Simulation summary

[HSE06 ΔSCF on r²SCAN+rVV10 geometries] amorphous Al2O3 with 7.2 OH per nm², N atom (in C12H33N4Zr; bonded to H, 2 C and Zr; donating an H bond to O) of reacted Zr(NEtMe)4 (turned into C12H33N4Zr (with H from the slab, on O)), coverage 0.45 per nm² (remark: its lab check passed, but had no case like this; one small patch, and a learned potential made the glass; the surface is metastable, as it has a lower form; other products may be lower): N 1s binding energy (referenced to the vacuum level of the adsorbate-free surface, calibrated to one measured line) = 404.77 eV
[HSE06 (relaxed in HSE06)] oxygen interstitial in a-InGaZnO4, at a site where it rests at charge 0 as a peroxide ion, with O bonded to Ga at 2.04 Å, Zn at 2.16 Å, In at 2.27 Å, and O bonded to Ga at 2.06 Å, Ga at 2.15 Å, In at 2.42 Å (remark: a learned potential made the glass; not checked against measurements, and a related check on crystals missed; one site in one model; includes a lasting rearrangement of the glass; a lower form of another sort isn't counted): double acceptor level (1-/2-) below Ec = 1.49 eV, double acceptor level (1-/2-) above Ev = 1.15 eV